First-principles data

* PdSi (Pnma), free-standing 0.64 nm diameter [100] nanowire, 12 atoms per repeat, as Pd6Si6, 300 K, current along the wire: PBEsol + non-self-consistent spin-orbit coupling on rescaled r2SCAN geometries (remark: not checked against measurements; very sensitive to the Fermi level) ballistic quantum conductance at ΔE<sub>F</sub> = -0.2 eV 1.87 G₀, ballistic quantum conductance at ΔE<sub>F</sub> = -0.1 eV 1.90 G₀, ballistic quantum conductance at ΔE<sub>F</sub> = +0.1 eV 1.02 G₀, ballistic quantum conductance at ΔE<sub>F</sub> = +0.2 eV 1.00 G₀
* pristine C54 TiSi<sub>2</sub>(001), surface Ti atom (bonded to 8 Si, and to Cl of the adsorbate; 0.1 Å above the adsorbate-free surface's top heavy atom; one of 3 alike) beside reacted InCl3 (split into In (on Si) and 3 × Cl (on Ti)), surface coverage 0.64 nm⁻²: r2SCAN ΔSCF on r2SCAN+rVV10 geometries (remark: its lab check passed, but had no case like this; the thin slab distorts; the surface is metastable, as it has a lower form; other products may be lower) Ti 2p3/2 CLS relative to the substrate component 0.88 eV, Ti 2p3/2 XPS shift due to initial-state effects, measured from the substrate's own peak 1.18 eV, final-state contribution to the Ti 2p3/2 core-level shift relative to the substrate peak -0.30 eV
* clean Co(0001), ordered monolayer of the thiol C18H38S (R-SH → RS* + ½ H2, R = octadecyl), surface density 4.76 molecules per nm², 1 in each cell: rev-vdW-DF2 number of gauche defects in the tails 0 per cell, ⟨N<sub>bonds</sub>⟩ (molecule–surface) 3 per molecule, mean d(S_mol–Co_surf) 2.26 angstrom
* SnS-structured monolayer SnGeSSe with Ge and S uppermost and Sn and Se lowermost, without the polar distortion, lattice held at that of the polar form: HSE06 on r2SCAN+rVV10 geometries (remark: not checked against measurements) total energy minus that of the polar form 586.55 meV per 4-atom cell
* AlCl2I on the (101) face of Al/Cu-terminated θ-CuAl2: rev-vdW-DF2 (remark: this method missed its lab check on binding energies) G<sub>ads</sub> (harmonic), 10 Pa, 200 °C -0.41 eV, G<sub>ads</sub> (harmonic), 10 Pa, 300 °C -0.15 eV, G<sub>ads</sub> (harmonic), 10 Pa, 400 °C 0.10 eV
* S vacancy with added Cl near the interface of amorphous HfO<sub>2</sub> on monolayer WS<sub>2</sub>, at a depth of 1.5 Å in single-layer WS<sub>2</sub> from interface 1: TASK (remark: one site in one model; a metastable level in HSE06; includes a wider rearrangement of the stack; its depth differs with its charge; the same calculation in HSE06 missed its lab check) thermodynamic charge transition level ε(0/-1) relative to the valence band maximum of monolayer WS<sub>2</sub> 1.23 eV
* Mo<sub>48</sub>Si<sub>12</sub>N<sub>40</sub> in the amorphous state, liquid-quenched: PBEsol (remark: a learned potential made the glass) minimum Si–Si nearest-neighbour separation 2.33 angstrom, minimum Si–N nearest-neighbour separation 1.67 angstrom, minimum Si–Mo nearest-neighbour separation 2.36 angstrom, minimum N–N nearest-neighbour separation 2.36 angstrom, minimum N–Mo nearest-neighbour separation 1.81 angstrom, minimum Mo–Mo nearest-neighbour separation 2.45 angstrom
* perovskite (CaTiO<sub>3</sub>)_8 cell with Bi occupying 1 and Li occupying 1 of the Ca positions, most stable of the arrangements considered, mechanically free, symmetry Pm, pseudocubic a, b, c from shortest to longest: PBEsol on r2SCAN+rVV10 geometries (remark: not checked against measurements) average Born effective charge of Ca along the a axis 2.46 e, average Born effective charge of Ca along the b axis 2.41 e, mean Born effective charge Z*<sub>cc</sub> of Ca 2.56 e, average Born effective charge of Bi along the a axis 4.72 e, average Born effective charge of Bi along the b axis 5.04 e, mean Born effective charge Z*<sub>cc</sub> of Bi 4.58 e